Calculated properties

Task: estimate the r²SCAN-D4/SMD//B3LYP-D4 result for Si–N bond cleavage by aqueous OH⁻ in the silicon nitride cluster model Si(NH2)3-NH2 (etchant 1 mol dm⁻³, 1 additional explicit solvent water, associative mechanism) (remark: this method missed its lab check; with so few waters the barrier may be far off; ωB97M-V's Si-N barriers are far below those from measured etch rates).
Answer: largest free energy barrier at 25 °C measured from the reactants or any preceding minimum 61.0 kJ/mol and log10 k (Eyring, per bond, k in s⁻¹, 25 °C, 1 M etchant) 2.1

Q: What does r²SCAN+rVV10 give for Co_4/α-MoO3(010) (clean surface) (lowest-energy isomer identified, without surface reaction) (remark: this method missed its lab check; an atom lies within the surface; may include a change of the surface itself; includes the cost of raising sunken adatoms to the surface; the flat form isn't level)?
A: The average adatom–adatom binding energy per atom of the cluster, isolated-adatom reference (positive = attractive) is -0.55 eV and the energy required to detach a single atom from the cluster onto the bare surface as an isolated adatom is -0.40 eV.

Q: What does HSE06-D3(BJ)//r²SCAN+rVV10 with a CCSD(T) cluster correction give for the etch step (*CH2)SiF3 + HCl(g) → *CH3 + SiClF3(g) (HCl breaking the last Si-C back bond) on single-silanol-terminated (101) surface of α-cristobalite SiO2 with a hydroxyl density of 4.9 nm⁻² (A_cell = 1.63 nm²) (remark: r2SCAN+rVV10 missed its lab check on barriers)?
A: The E_act (adsorbed reactants → TS) is 2.44 eV, the E_TS (relative to separated reactants) is 1.99 eV and the E(TS) − E(adsorbed products) is 2.69 eV.

Q: What does PBEsol give for the vacancy-N pair (V_{Nb}–N_{i}) in niobium metal (Nb) (Im-3m, no. 229) (remark: not checked against measurements)?
A: The ΔE_f relative to the most stable N site is 2.62 eV.